Calculated properties

According to r2SCAN+rVV10, the reaction Si-O + HBr → Si-Br + H-O of one molecule with one Si-O bond in SiO2 in non-crystalline form (for cleavage of one 1.64 Å bond selected for a low transition-state energy, where the attacked Si has 4 O neighbors and the departing O has 2 Si neighbors, with an Si–O–Si angle of 128°) (remark: this method missed its lab check on reaction energies; a learned potential made the glass) has an overall reaction energy from the free gas molecule and guest-free glass to the product (negative if downhill) of 0.02 eV.
At the optB88-vdW//rev-vdW-DF2 level, the reaction CHCCHCCCH* → CHCCCHCC* + H* on Ru(10-11) (remark: not checked against measurements) shows an energy change of the surface reaction, each species adsorbed on its own of 0.01 eV.
According to r2SCAN+rVV10, the reaction Ge2H6(g) → GeH3* + GeH3* (dissociative adsorption; GeH3 goes to the Ge atom and GeH3 to the Si atom) at the two atoms of one dimer (bare Ge and bare Si) on otherwise H-passivated Ge(001)-2×1 surface (in-plane supercell area 2.56 nm²) (remark: not checked against measurements; other bonds change too; the product isn't quite the equation's) has an energy of reaction, from isolated reactants to product of -1.02 eV.
At the HSE06-D3(BJ)//r2SCAN+rVV10 level, the reaction Si-H* + MoOF4 → Si-(MoOF4·H)* on Si(100)-(2×1):H with one H per dimer atom (in-plane cell area 1.18 nm²) (remark: not checked against measurements) shows an energy of the adsorbed products relative to the separated reactants of -0.02 eV.
According to rev-vdW-DF2, *CH3F → *CH3 + *F on Al3Ti(110) (Al-terminated) (remark: not checked against measurements) has an energy change of the surface reaction, each species adsorbed on its own of -1.85 eV.
According to rev-vdW-DF2//r2SCAN+rVV10, the reaction Hf(NEtMe)4 → C12H31HfN4* + H* (by C-H scission; Hf(NEtMe)4 = tetrakis(ethylmethylamido)hafnium) at a full inhibitor layer of butylphosphonic acid (bound by BuPO3H2 → PC4H10O3* + ½ H2; 5.4 per nm²), less one molecule per cell, on clean (110) facet of W (in-plane cell area 1.48 nm²) (remark: not checked against measurements; the reference layer relaxed to a lower form) has an energy of the adsorbed products relative to the separated reactants of 2.08 eV.
According to optB88-vdW//rev-vdW-DF2, the surface reaction HCOO_ads → HCO_ads + O_ads on single-crystal Ir(111) (remark: not checked against measurements) has an energy change of the surface reaction, each species adsorbed on its own of 0.50 eV.
At the RPBE//rev-vdW-DF2 level, the elementary step SiBr2Cl2* + * → SiBrCl2* + Br* on tetragonal MoSi2(112) with Si termination (remark: not checked against measurements) shows an energy change of the surface reaction, each species adsorbed on its own of -1.46 eV.
According to RPBE//rev-vdW-DF2, Si2H6_ads + F_ads → SiH3SiH2_ads + HF_ads over PtSi(011) with Si termination (cell axes b < a < c) (remark: not checked against measurements) has an energy change of the surface reaction, each species adsorbed on its own of 0.80 eV.
According to rev-vdW-DF2, the transfer of one chlorine atom from adsorbed MoCl4 to the Mo/N-terminated β-Mo2N(001) surface to leave adsorbed MoCl3 (remark: this method puts whole depositions too far uphill) has an energy change of the surface reaction, each species adsorbed on its own of 0.16 eV.
At the rev-vdW-DF2//r2SCAN+rVV10 level, the reaction [C5H4N]* + Hf(NMe2)4 → NMe2* + [C5H4N]Hf(NMe2)3* (Hf(NMe2)4 = tetrakis(dimethylamido)hafnium) at a full inhibitor layer of pyridine (bound by pyridine → C5H4N* + ½ H2; 4.6 per nm²), less one molecule per cell, on clean (110) facet of Mo (in-plane cell area 1.54 nm²) (remark: not checked against measurements) shows an energy of the adsorbed products relative to the separated reactants of -0.09 eV.
According to r2SCAN+rVV10, the reaction [C5H7O2]* + WCl5 → Cl* + [C5H7O2]WCl4* at a full inhibitor layer of acetylacetone (enol) (bound by Hacac → C5H7O2* + ½ H2; 3.4 per nm²) on bare TiN(100) (1.78 nm² cell) (remark: not checked against measurements; other bonds change too) has an energy of the adsorbed products relative to the separated reactants of -1.20 eV.